formula & space group & system & observed & theory & remark & E$_f$ [eV/atom] \\
\hline
Pb2TiNbO6 & P4/mmm & - & - & DFT-PBE & doubtful: it includes the strain energy of another functional's geometry & -2.13 \\
AgAu & R$\bar{3}$m & CuPt-type before relaxation & Ag0.5Au0.5 (alloy, Fm-3m): formation enthalpy -0.95 kcal/mol (solid solution) & SCAN & doubtful: it includes the strain energy of another functional's geometry & -0.05 \\
Co4GaGe3 & R3 & - & - & optB88-vdW & doubtful: it includes the strain energy of another functional's geometry & -0.18 \\
NaLaSn2O6 & I-42m & - & - & DFT-PBE & - & -2.09 \\